With optB88-vdW, we obtain for nickel incorporated on the palladium sublattice in intermetallic ZrPdIn5 in P4/mmm, no. 123 (16.7% Ni) a DOS within ~0.4 eV of EF of 0.501 states/eV per atom.
With WC, we obtain for tantalum incorporated on the zirconium sublattice in intermetallic ScZrBi in I4/mmm, no. 139 (1 in 10) a DOS within ~0.4 eV of EF of 0.963 states/eV per atom.
With optB86b-vdW, we obtain for a neutral copper-on-tin antisite (site 2 of 2) in intermetallic Pd12CuSn3 in P4/mmm, no. 123 (32-atom cell) a DOS within ~0.4 eV of EF of 0.753 states/eV per atom.
With DFT-r2SCAN, we obtain for a neutral In vacancy (next to 4 N) in In4N2PAs in P3m1 (32-atom cell) a DOS within ~0.4 eV of EF of 0.294 states/eV per atom.
Calculations on scandium gallium oxide (Sc6Ga2O) in Fm-3m, no. 225 with DFT-PBEsol yield a DOS within ~0.4 eV of EF of 0.963 states/eV per atom.
Calculations on intermetallic Co5Cu2 in R-3m, no. 166 with DFT-PBEsol yield a DOS within ~0.4 eV of EF of 0.930 states/eV per atom, a spin polarization near the Fermi level of -59.02 % and a largest local spin magnetic moment μ_spin of 1.642 μ_B.
Calculations on rock-salt GaAs with DFT-r2SCAN yield a DOS within ~0.4 eV of EF of 0.464 states/eV per atom.
Calculations on Sn2Te in P21/m with optB88-vdW yield a DOS within ~0.4 eV of EF of 0.214 states/eV per atom.
With TM, we obtain for sulfur incorporated on the phosphorus sublattice (next to 3 Hf and 3 Zr) in Zr3HfSb2P2 in P3m1, no. 156 (1 in 8) a DOS within ~0.4 eV of EF of 0.269 states/eV per atom.
Calculations on copper incorporated on the ruthenium sublattice in vanadium ruthenium germanide (V5RuGe2) in P-4m2, no. 115 (1 in 4) with DFT-HSE06 yield a DOS within ~0.4 eV of EF of 0.447 states/eV per atom.
Calculations on indium bismuth selenide (In3Bi3Se8) in R-3m, no. 166 with DFT-HSE06 yield a DOS within ~0.4 eV of EF of 0.205 states/eV per atom.
Calculations on a neutral boron-on-rhodium antisite in Rh2LaB2N in I4/mmm, no. 139 (30-atom cell) with SG4 yield a DOS within ~0.4 eV of EF of 0.253 states/eV per atom.